compound & case & method & remark & isotropic part of the ⁷⁵As hyperfine interaction [MHz] & axial hyperfine interaction parameter b for ⁷⁵As (where A∥ = a + 2b) [MHz] \\
\hline
zinc-blende GaAs & Te_As–O_As center, charge +1, spin 1/2, about C1 symmetry, nucleus: As with 4 Ga at 2.44 to 2.46 Å, 2.46 Å from the atom with the most spin & r2SCAN on HSE06 geometries & this charge is never the stable one; the isotropic part lacks core polarization; in a test radical the isotropic part was over 25% off the all-electron value & 87.4 & 14.9 \\